r2SCAN on r2SCAN+rVV10 geometries run on bare Rh(111), surface Rh atom (bonded to 9 Rh, and to S of the adsorbate; 0.1 Å above the adsorbate-free surface's top heavy atom) beside intact adsorbed thiophene, coverage 1.01 per nm² (remark: at best metastable, as a reacted form is lower) finished: Bader atomic charge q(Rh) in the electronic ground state = 0.01 e, QTAIM charge of Rh in the presence of the core hole, including the hole's charge = -0.10 e